First-principles data

gaseous TeH(CF3), name: hydrido(trifluoromethyl)tellurium by binary-encounter-Bethe (BEB) theory on G0W0 levels//ωB97X-D3(BJ) (remark: not checked against measurements) -> total ionisation cross section σ_ion for 70 eV electrons 9.85 Å², total ionisation cross section σ_ion for 100 eV electrons 9.87 Å², total ionisation cross section σ_ion for 200 eV electrons 8.29 Å², total ionisation cross section σ_ion for 500 eV electrons 5.15 Å², total ionisation cross section σ_ion for 1000 eV electrons 3.20 Å²
(101) face of α-cristobalite SiO2 carrying 4.9 NH2 per nm², etch step (*O)3SiF + H2O(g) → (*O)2SiF(OH) + *OH (H2O breaking the Si-O back bond), A_cell = 1.63 nm² by HSE06-D3(BJ)//r2SCAN+rVV10 with a CCSD(T) cluster correction (remark: r2SCAN+rVV10 missed its lab check on barriers; the surface is metastable, as it has a lower form) -> reaction barrier measured from the adsorbed initial state 1.65 eV, barrier height relative to the separated reactants 1.17 eV, E_a,rev 1.22 eV
Si0.5Ge0.5(100)-(2×1) slab whose dimer atoms each carry one H, F atom (bonded to Si of the surface) of reacted SF4 (split into F3S (on Ge) and F (on Si)), adsorbate coverage of 0.82 per nm² by r2SCAN on r2SCAN+rVV10 geometries (remark: one random arrangement of the alloy; other products may be lower) -> initial-state Bader charge of F (no core hole) -0.86 e, atoms-in-molecules (AIM) charge on F with the core vacancy present and its charge counted -0.06 e, change in adsorbate Bader electron population from the ground state to the core-hole state (overestimates electron transfer) 0.17
zinc-blende GaAs, O–vacancy defect pair (O_As–V_As), total magnetization (μB): 0 for q = 0, 1 for q = -1 by r2SCAN meta-GGA (remark: one charge is never the lowest (negative U); the same atoms are lower as another defect; from an extrapolated curve; such barriers missed their lab check, and real ones can be far lower) -> classical barrier to hole trapping by the defect in charge state -1, from configuration-coordinate curves 0.38 eV
decomposition of surface-bound Si2H6 to surface-bound SiH3SiH2 and H on Si-terminated PtSi(011) (b < a < c) bearing an Pt precoverage of 17.7 per nm², slab cell with a surface area of 1.58 nm² by optB88-vdW//rev-vdW-DF2 (remark: the same calculation in rev-vdW-DF2 missed its lab check on clean surfaces' barriers; no saddle, as the path falls straight to the products; a reactant or product has no intact minimum) -> maximum energy along the proposed reaction path, relative to the gas-phase reactant -0.25 eV
aminated monoclinic HfO2(001), with 3.8 bridging NH2 and 3.8 bridging OH per nm², band of the symmetric N-H stretch of NH2 bonded to two Hf (one mode per cell) at the reacting site before the step N-H* + SiMe3(NMe2) → N-SiMe3* + HNMe2, 1.1 nm² cell by GGA-PBEsol (remark: such values missed their lab check in r2SCAN+rVV10) -> harmonic normal-mode frequency 3397 cm-1
baddeleyite (ZrO2), N–Si defect pair (N_O–Si_Zr), q = 0, S = 1/2, 4-fold coordinated O site with a mean Zr–O distance of 2.21 Å, approximate C1 symmetry by r2SCAN on HSE06 geometries (remark: this charge is never the stable one) -> total spin population on the N atoms 0.77 electrons, total spin population on the O atoms 0.23 electrons, total spin population on the Si atoms -0.01 electrons, total spin population on the Zr atoms 0.01 electrons
hexagonal La2O3, Ta diffusing interstitially, path: the lowest for long-range travel within one plane, charge +2 by GGA-PBEsol (remark: not checked against measurements) -> barrier height for migration 2.31 eV
gaseous Te(OEt)2, name: diethoxotellurium by binary-encounter-Bethe (BEB) theory on G0W0 levels//ωB97X-D3(BJ) (remark: not checked against measurements) -> incident electron energy at maximum ionization cross section 73 eV
HfSiO4 (I41/amd), F–vacancy defect pair (F_O–V_O), charge -2, spin 1/2, about Cs symmetry, nucleus: Hf with 6 O at 2.09 to 2.33 Å and 1 F at 2.23 Å, 3.4 Å from the atom with the most spin by HSE06 hybrid DFT -> site spin magnetisation (Voronoi-cell integration) 0.024 electrons, atomic d spin population ρ_d (PAW sphere) 0.017 electrons
amorphous In-Ga-O with In:Ga = 1:5, O atom (bonded to 3 Ga; 3.66 Å from the defect) at interstitial H (charge -1; as a hydroxyl; nearest metals Ga at 2.3 Å, Ga at 2.5 Å, Ga at 2.6 Å, Ga at 2.7 Å and Ga at 2.9 Å) by r2SCAN meta-GGA (remark: not checked against measurements; a learned potential made the glass; metals trap two of the electrons, and in HSE06 such forms are almost never as stable as charge +1; includes a lasting rearrangement of the glass; without the cell's charged background, about 0.2 eV higher per unit of positive charge; with the core hole its sign may differ) -> ΔE_B(O 1s, initial state) with respect to the pristine-film O average -0.12 eV, initial-state ΔBE(O 1s) vs. the same atom without the defect -0.64 eV
clean (001) surface of InAs in the β2(2×4) structure, reaction Zn(CH3)2(g) → ZnCH3* + CH3* (dissociative adsorption; ZnCH3 goes to the As atom and CH3 to the In atom) at a threefold atom at the trench's edge and the dimer atom that it bears (bare In and bare As), in-plane supercell area 2.96 nm² by transition-state theory on r2SCAN+rVV10 (remark: this method missed its lab check on barriers) -> log10(rate/s⁻¹) per free site from the gas at 1 Torr, 400 °C 4.5, log10(rate/s⁻¹) per free site from the gas at 1 Torr, 550 °C 4.0, log10(rate/s⁻¹) per free site from the gas at 1 Torr, 700 °C 3.8, base-10 logarithm of the rate constant (s⁻¹) at 400 °C, with the adsorbed state as the initial state 9.5, base-10 logarithm of the rate constant (s⁻¹) at 550 °C, with the adsorbed state as the initial state 10.1, base-10 logarithm of the rate constant (s⁻¹) at 700 °C, with the adsorbed state as the initial state 10.5
hydroxylated α-Al2O3(0001) surface with 15.3 bridging OH groups per nm², band of the rock of CH2 bonded to C and Zn (one mode per cell) at the reacting site after the step O-SiMe3* + ZnEt2 → O-ZnEt* + SiMe3Et (earlier: SiMe3(NMe2) binds at O-H and loses NMe2 as HNMe2), 1.4 nm² per periodic cell by rev-vdW-DF2 (remark: not checked against measurements; the product may have lower forms) -> IR intensity per cell with the field normal to the surface 14 km/mol
monolayer PbSnSSe in the SnS structure (Sn, S above, Pb, Se below), with no polar displacement, on the polar form's lattice by DFT-LDA (remark: not checked against measurements) -> relative energy E_rel with the polar configuration as reference 30.49 meV per 4-atom cell
GaN(0001) slab with a mixed top termination of 75% Ga–NH2 and 25% Ga–NH3, F atom (in C5HF6O2, which has no bond to the surface; bonded to C; one of 6 alike) of reacted hexafluoroacetylacetone (enol) (split into C5HF6O2 (with no bond to the surface) and H (on N)), adsorbate coverage of 0.95 per nm² by HSE06 ΔSCF on r2SCAN+rVV10 geometries (remark: its lab check passed, but had no case like this; the slab has an unscreened polarization field; the slab's own field lowers the top's lines by roughly 0.2 eV against the substrate's; other products may be lower) -> BE(F 1s) relative to E_vac of the surface prior to adsorption (single-line experimental calibration) 692.13 eV
the gas-phase dissociative ionization e⁻ + InCl3(NHMe2) → InCl2(NHMe2) + Cl⁺ + 2 e⁻ by CCSD(T)//ωB97X-D3(BJ) (remark: not checked against measurements) -> 0 K thermochemical limit for the reaction 16.99 eV